{"formula": "TiN (100), bare", "case": "reaction WF6 → WF5* + F* at a full inhibitor layer of aniline (bound by aniline → C6H6N* + ½ H2; 4.5 per nm²), less one molecule per cell,, 1.78 nm² cell", "xc": "optB88-vdW//r2SCAN+rVV10", "remark": "not checked against measurements", "ΔEr for forming the adsorbed products from the non-interacting reactants [eV]": -3.30}
{"formula": "reaction Ir(EtCp)* → Ir* + (EtCp)* on Ir(211)", "xc": "rev-vdW-DF2", "remark": "this method puts whole depositions too far uphill", "ΔE_rxn (species adsorbed separately) [eV]": 0.04}
{"formula": "the reaction AlHCl2* → AlCl2* + H* on Al/Ni-terminated NiAl(110)", "xc": "optB88-vdW//rev-vdW-DF2", "remark": "this method puts whole depositions too far uphill", "ΔE_rxn (species adsorbed separately) [eV]": -0.09}
{"formula": "*CH₃ → *CH₂ + *H over Co(0001)", "xc": "RPBE//rev-vdW-DF2", "remark": "not checked against measurements", "ΔE_rxn (species adsorbed separately) [eV]": 0.22}
{"formula": "SiCl₂F* → SiCl₂* + F* on Co/Si-terminated CoSi(100)", "xc": "rev-vdW-DF2", "remark": "not checked against measurements", "ΔE_rxn (species adsorbed separately) [eV]": 0.46}
{"formula": "MoO(NH₃)Cl* dissociation to MoO(NH₃)* and Cl* on the Mo/N termination of β-Mo₂N(001)", "xc": "optB88-vdW//rev-vdW-DF2", "remark": "this method puts whole depositions too far uphill", "ΔE_rxn (species adsorbed separately) [eV]": 0.49}
{"formula": "dissociation of adsorbed Ta(CH₃O)₂(NH₃) to adsorbed Ta(CH₃O)₂ and NH₃ on N-terminated ε-TaN(101̄1)", "xc": "optB88-vdW//rev-vdW-DF2", "remark": "this method puts whole depositions too far uphill", "ΔE_rxn (species adsorbed separately) [eV]": -0.61}
{"formula": "elementary step SiI₂(CH₃)₂* + * → SiI₂CH₃* + CH₃* on Mo(110)", "xc": "RPBE//rev-vdW-DF2", "remark": "not checked against measurements", "ΔE_rxn (species adsorbed separately) [eV]": 0.06}
{"formula": "reaction Cu(P(CH3)3)(Cp)* → Cu(cyclo[CCHCHCHCH])(P(CH3)3)* + H* on Al-terminated θ-CuAl2(001)", "xc": "r2SCAN+rVV10//rev-vdW-DF2", "remark": "this method puts whole depositions too far uphill", "ΔE_rxn (species adsorbed separately) [eV]": -0.19}
{"formula": "methylated amorphous SiO2 (a model of SiOCH), with 2.8 Si-CH3 and 1.4 OH per nm²", "case": "reaction OH* + iPrOH → OiPr* + H2O (iPrOH = isopropanol), 1.45 nm² cell", "xc": "optB88-vdW//r2SCAN+rVV10", "remark": "not checked against measurements; one patch of a glass that a learned potential made; the slab may have a lower form", "ΔEr for forming the adsorbed products from the non-interacting reactants [eV]": -0.69, "reaction energy including product desorption, relative to the separated reactants [eV]": -0.39, "by-product desorption energy [eV]": 0.30}
{"formula": "Si₀.₅Ge₀.₅(100)-(2×1) with the dangling bond of each dimer atom saturated by one H", "case": "reaction Si-H* + PH3 → Si-PH2* + H2, 1.22 nm² cell", "xc": "HSE06-D3(BJ)//r2SCAN+rVV10", "remark": "not checked against measurements; one random arrangement of the alloy", "ΔEr for forming the adsorbed products from the non-interacting reactants [eV]": -0.42, "reaction energy including product desorption, relative to the separated reactants [eV]": -0.36, "by-product desorption energy [eV]": 0.06}
{"formula": "MoO₂Cl₂* → MoO₂Cl* + Cl* on the Mo/Si-terminated (110) surface of tetragonal MoSi₂", "xc": "r2SCAN+rVV10//rev-vdW-DF2", "remark": "this method puts whole depositions too far uphill", "ΔE_rxn (species adsorbed separately) [eV]": 0.14}